With LAK, we obtain for Ti2Zn2C (space group R-3m) a theoretical Eg of 0.0 eV.
Calculations on NbZr2 (space group No. 191) (lattice fixed to that of HfZr2) with HSE06 yield a theoretical Eg of 0.0 eV.
With r²SCANh, we obtain for MgAs2P2 (space group No. 14) a V/N of 22 Å3/atom.
With PBEsol, we obtain for Ge3S2BrCl (space group No. 8) a me* of 0.25 m_e.